* surface of dried amorphous SiO₂, with exposed Si atoms under strain and 1.4 free OH per square nanometre, C atom (in C2H5S; bonded to 3 H and C) of reacted EtSH (split into C2H5S (on Si) and H (on O)), coverage 0.69 × 10¹⁴ cm⁻²: HSE06 ΔSCF on r2SCAN+rVV10 geometries (remark: its lab check passed, but had no case like this; one small patch, and a learned potential made the glass; the surface is metastable, as it has a lower form; other products may be lower) C 1s binding energy (referenced to the vacuum level of the adsorbate-free surface, calibrated to one measured line) 290.00 eV